Simulation summary

1. Zr₄PtIn₂Ga in I4/mmm: DFT (r2SCAN) computed Eg 0.00 eV
2. Nb₆WIr in Amm2, neutral tungsten antisite on the iridium site (WIr), 32-atom cell, from the pure elements: DFT-PBEsol (remark: doubtful) E_f 1.43 eV
3. CdGa₅Al₅O₁₆ in Cm: hybrid DFT (HSE06) computed largest spacing between adjacent energy levels near the Fermi level 4.344 eV, computed energy of the lowest unoccupied state relative to the highest occupied state 4.344 eV
4. HfCr2 in Fd-3m, neutral Cr vacancy, 24-atom cell, Hf-rich: DFT-PBEsol E_f 3.59 eV